Computed values

According to r²SCAN, Ti2Rh2Co2ZnAl (Fmm2) has a D_calc of 8.104 g/cm^3, an average nearest-neighbor distance of 2.553 angstrom, a cell parameter a of 8.466 angstrom, a unit-cell edge length b of 8.472 angstrom and a lattice parameter c of 11.70 angstrom.
According to PBEsol, rhombohedral Hg₄MgS₂Se₃ (R3m, rhombohedral) (-2.25% biaxial strain in the (0001) plane) has an average volume per atom of 26.3 Å3/atom.
At the r²SCAN level, tetragonal Mo₃W₄ (I4/mmm, tetragonal) (+1% uniaxial strain along [110]) shows an average volume per atom of 15.9 Å3/atom.
According to TASK, hexagonal O₃PtSr (P6₃22, hexagonal) (remark: doubtful) has a conduction-band effective mass of 2.42 m0.
According to r²SCAN, cubic RhRu₇ (Fm3̄m, cubic) has a D_calc of 12.35 g/cm^3, an average nearest-neighbor distance of 2.680 angstrom, a cell parameter a of 7.582 angstrom and a mean distance between the rhodium site and the 12 closest atoms of 2.680 angstrom.
At the LDA level, InCrFCl2 (P4/mmm) (spins parallel) shows a largest atomic spin magnetic moment of 2.944 μB.
At the PBEsol level, tetragonal CaGeNi₂Si (P4/nmm, tetragonal) shows a B0 of 116 GPa.
According to HSE06, hexagonal CrSn₂ (P6₂22, hexagonal) has a density of states within about 0.2 eV of the Fermi energy of 0.422 states/eV per atom, a spin polarisation in the vicinity of the Fermi level of -12.59 % and a largest atomic spin magnetic moment of 3.718 μB.
According to HSE06, Mg2AlSbN4 (Pmn21) (+0.75% uniaxial strain along [001]) has a cell parameter a of 6.475 angstrom, a unit-cell edge length b of 5.826 angstrom, a lattice parameter c of 5.316 angstrom, a D_calc of 4.197 g/cm^3, an average nearest-neighbor distance of 1.948 angstrom and a distance from magnesium to the closest atom in its first coordination shell of 2.060 angstrom.
According to r²SCAN, tetragonal NbO₅V (P4/nmm, tetragonal) has an average volume per atom of 13.4 Å3/atom.
At the LDA level, tetragonal GeIr₂Mo₂Si₃ (P4mm, tetragonal) shows a density of states within about 0.2 eV of the Fermi energy of 0.648 states/eV per atom.
According to r²SCAN, Ba2SrBr6 (P-62m) has a cell parameter a of 8.493 angstrom, a lattice parameter c of 4.707 angstrom, a D_calc of 4.754 g/cm^3 and an average nearest-neighbor distance of 3.280 angstrom.